Computed values

[r2SCANh] NaAg₇Rh₈S₁₆ (Cm, #8): calculated electronic band gap = 1.48 eV